Computed values

Formula	Space group	Case	Method	Average volume per atom [Å3/atom]
In4Al2P3Sb3	P3m1, no. 156	-1.6% axial strain in the [11-20] direction	r2SCAN+D3(BJ)	27.8
Ca2BiSb2	Immm, no. 71	-1.2% (100) biaxial strain	PBEsol+D3(BJ)	27.6
La2Al2Se	R-3m, no. 166	-	rSCAN	26.9
AsCl2Br	P1	at 4 GPa	HSE06+D3	25.4
phenacite-type Ge3N4	-	-1% (10-10) biaxial strain	PET-OMat-S (machine-learned potential)	12.5
ordered BeBr1.5I0.25Cl0.25	P1, no. 1	-	SevenNet-l3i5+D3(BJ) (machine-learned potential)	26.3
Nb2Co	I4/mcm	-3% biaxial strain in the (110) plane	hybrid DFT (HSE06)	14.9
Ru6GeSi2	P-62m	-	HISS	13.3
ordered MgSe0.5S0.5	P-4m2, no. 115	periodic 3/3 multilayer	PET-OMat-S (machine-learned potential)	25.0
cubic Li3Bi	Fm-3m, no. 225	-	DFT (PBEsol)	18.3
TlScF6	R-3, no. 148	+2.4% axial strain in the [0001] direction	vdW-DF2	15.3
RuCu2Al4	I4/mmm	-	MACE-MPA-0 (machine-learned potential)	14.7